First-principles data

r2SCAN run on Re10Ga11Si9 [P4] finished: signed distance to the hull of all other phases (positive above) = 18 meV atom⁻¹, cohesive energy Ec = 5.24 eV/atom
r2SCAN run on Ti4Cd5N3 [R3m] finished: signed distance to the hull of all other phases (positive above) = 21 meV atom⁻¹, electronic density of states at the Fermi level N(EF) = 0.41 per eV per atom
r2SCAN run on ZnBe2O3 [Cc] finished: signed distance to the hull of all other phases (positive above) = 62 meV atom⁻¹
r2SCAN run on NaBaH3 [Imma] finished: signed distance to the hull of all other phases (positive above) = 24 meV atom⁻¹
r2SCAN run on Na2BaAgH5 [I4/mcm] finished: signed distance to the hull of all other phases (positive above) = 2 meV atom⁻¹
r2SCAN run on SrMgGeO4 [Pnma] finished: signed distance to the hull of all other phases (positive above) = 22 meV atom⁻¹
r2SCAN+rVV10 run on PbSnF8 [Cmmm] finished: signed distance to the hull of all other phases (positive above) = 14 meV atom⁻¹
r2SCAN run on Na2HfF6 [P-1] finished: signed distance to the hull of all other phases (positive above) = 10 meV atom⁻¹
r2SCAN run on LaZnGa [Pnma] finished: signed distance to the hull of all other phases (positive above) = 8 meV atom⁻¹, electronic density of states at the Fermi level N(EF) = 0.32 per eV per atom
r2SCAN run on ScHfF7 [Cmmm] finished: signed distance to the hull of all other phases (positive above) = 35 meV atom⁻¹
r2SCAN run on Ca3Mg4Si4 [Immm] finished: signed distance to the hull of all other phases (positive above) = 16 meV atom⁻¹, electronic density of states at the Fermi level N(EF) = 0.11 per eV per atom
r2SCAN run on PtInSi [R-3m] finished: signed distance to the hull of all other phases (positive above) = 31 meV atom⁻¹
r2SCAN run on Ag3Mo2O8 [P-1] finished: signed distance to the hull of all other phases (positive above) = 17 meV atom⁻¹
PBE run on IrB [P63/mmc] finished: signed distance to the hull of all other phases (positive above) = 23 meV atom⁻¹
r2SCAN run on Ni2RuZnGa2 [Cmmm] finished: signed distance to the hull of all other phases (positive above) = 31 meV atom⁻¹
r2SCAN run on NaYF4 [P4/nbm] finished: signed distance to the hull of all other phases (positive above) = 17 meV atom⁻¹
r2SCAN+rVV10 run on GaGe14VO32 [Cm] finished: signed distance to the hull of all other phases (positive above) = 18 meV atom⁻¹
PBE run on KNi2P2 [I4/mmm] finished: signed distance to the hull of all other phases (positive above) = -25 meV atom⁻¹
r2SCAN run on KLiO [Cmce] finished: signed distance to the hull of all other phases (positive above) = 8 meV atom⁻¹
r2SCAN run on Pb5Sn4Te10 [R-3m] finished: signed distance to the hull of all other phases (positive above) = 20 meV atom⁻¹, electronic density of states at the Fermi level N(EF) = 0.51 per eV per atom
r2SCAN+rVV10 run on lithium gallate (LiGaO2) [Pmc21] finished: signed distance to the hull of all other phases (positive above) = 7 meV atom⁻¹
r2SCAN+rVV10 run on ZrNF [P21/m] finished: signed distance to the hull of all other phases (positive above) = 23 meV atom⁻¹
r2SCAN run on bismuth phosphate (BiPO4) [Pbcn] finished: signed distance to the hull of all other phases (positive above) = 32 meV atom⁻¹
r2SCAN run on MoNi2P3 [P-6m2] finished: signed distance to the hull of all other phases (positive above) = 34 meV atom⁻¹, electronic density of states at the Fermi level N(EF) = 0.35 per eV per atom